DFT results

bare Ru(0001), C atom (in C9H9O3Ru; bonded to 3 C and Ru) of the adsorbed product of the step Ru(dmbd)(CO)3 → C9H9O3Ru* + H* (Ru(dmbd)(CO)3 dissociates at a C-H bond of one of the diene's methyls; dmbd = 2,3-dimethylbutadiene), coverage 0.99 per nm² by RPBE ΔSCF on r²SCAN+rVV10 geometries (remark: not checked against measurements; the product may have lower forms) => core-level C 1s binding-energy shift (relative to C bonded to 3 C and Ru in gaseous Ru(dmbd)(CO)3, after adding the adsorbate-free surface's work function) -0.70 eV
gas-phase reaction W((CH3)3CN)2(N(CH3)2)2 → W((CH3)3CN)2(N(CH3)2) + N(CH3)2 by a collision-limit estimate on PBE0-D3(BJ) with Lindemann falloff (remark: not checked against measurements) => log₁₀ kub (s⁻¹), upper bound at T = 300 °C and p(N2) = 100 Pa -10.9